DFT results

Within rev-vdW-DF2, the reaction Ni(CO)* → Ni* + CO* on Ni-terminated δ-Ni2Si(100) (axes b < a < c) precovered with 15.3 Si per nm² (1.05 nm² cell) (remark: this method puts whole depositions too far uphill; the surface itself rearranges) is found to have a reaction energy with each species adsorbed separately of 0.64 eV.
The reaction Al-O + H2S → Al-SH + H-O of one molecule with one Al-O bond in non-crystalline LaAlO3 (at one 1.76 Å bond picked as typical, with the attacked Al bonded to 4 O, and the leaving O to 2 Al and 1 La at angles of 120° and 134° to the bond) was studied in r2SCAN+rVV10 (remark: this method missed its lab check on reaction energies; a learned potential made the glass; other bonds change too; the search is unsure in glasses with a metal; the molecule falls apart with no barrier; the attacked bond doesn't fully break), where its ΔEr with respect to the isolated gas molecule and the empty glass host (exothermic if < 0) equals 2.07 eV.
Within rev-vdW-DF2, the reaction Ru(chd)(CO)3* → Ru(cyclo[CH2CHCHCHCHCH])(CO)3* + H* on Ru(10-15) (chd: 1,3-cyclohexadiene) (remark: this method puts whole depositions too far uphill; an adsorbate's ring lies on the surface, and has nearly left its metal) is found to have a reaction energy with each species adsorbed separately of -0.85 eV.
Within r2SCAN+rVV10, the reaction SnH2* → SnH* + H* (decomposition of an adsorbed fragment; the group's H moves to a surface Si atom that is two bonds from its site) bridging the two atoms of one dimer (Si and Si) on otherwise adsorbate-free Si0.5Ge0.5(001) 2×1 surface, epitaxially strained to Si (−2.0%) (2.36 nm² cell) (remark: not checked against measurements; one random arrangement of the alloy) is found to have a ΔrE of -0.72 eV.